Calculated properties

Task: estimate the r2SCAN result for a freestanding sheet of monoclinic Hf2 S10 Zr3 (space group C2/m) (1 monolayer).
Answer: computed band gap 1.54 eV

Q: What does PBE give for monoclinic Co1 Fe3 Rh4 Sc4 (space group P2/m)?
A: The magnetic moment is 0.65 μB/atom.